An As dopant on a Se site (As_Se) in Mn2Sr2OSe2F2 (space group I4/mmm) (1-in-8 replacement) was studied in SOGGA (remark: doubtful: it includes the strain energy of another functional's geometry), where its substitution energy equals 1.15 eV. Within r2SCAN+D3(BJ)-ATM, a Ge dopant on an O site (Ge_O) in delafossite CuScO2 (space group R-3m) (1-in-14 replacement) is found to have a substitution energy of 7.63 eV. A H dopant on an O site (H_O) (5-fold site) in ZrCa2O4 (space group Pbam) (1-in-16 replacement) was studied in r2SCAN, where its substitution energy equals 6.28 eV. An In dopant on a Si site (In_Si) (site 2 of 3) in Sn3Si5Ge8 (space group I-4) (1-in-10 replacement) was studied in optPBE-vdW (remark: doubtful: it includes the strain energy of another functional's geometry), where its substitution energy equals 0.42 eV. An O dopant on a N site (O_N) (next to 3 Mo and 3 Ru) in RuCrMo2N4 (space group P-3m1) (1-in-16 replacement) was studied in mBEEF (remark: doubtful: it includes the strain energy of another functional's geometry), where its substitution energy equals -3.51 eV. An Au dopant on a Pt site (Au_Pt) (site 1 of 2) in D0c AlPt3 (1-in-24 replacement) was studied in r2SCAN+rVV10, where its substitution energy equals 0.61 eV. A Se dopant on a S site (Se_S) (3-fold site) in Hf5S8 (space group R-3m) (1-in-16 replacement) was studied in vdW-DF-C09 (remark: doubtful: it includes the strain energy of another functional's geometry), where its substitution energy equals 0.85 eV. Within PBEsol, Au substituting for Sn in Ta3Sn (space group Pm-3n) (1 in 8) is found to have a substitution energy of 0.36 eV. Within LDA, a P dopant on a S site (P_S) in InAgGeS4 (space group I-4) (1-in-20 replacement) (remark: doubtful: it includes the strain energy of another functional's geometry) is found to have a substitution energy of 1.98 eV. Within optB88-vdW, Bi substituting for Se in PbSe2 (space group I4/mcm) (1 in 16) (remark: doubtful: it includes the strain energy of another functional's geometry) is found to have a substitution energy of 0.96 eV. Rh on a lattice site (Rh_Si) in BC8 Si (1-in-64 replacement) was studied in r2SCAN+rVV10 (remark: doubtful), where its substitution energy equals -0.31 eV. A Mn dopant on a Ti site (Mn_Ti) (site 1 of 6) in Magnéli phase Ti5O9 (1-in-10 replacement) was studied in PBEsol (remark: doubtful), where its substitution energy equals 3.09 eV.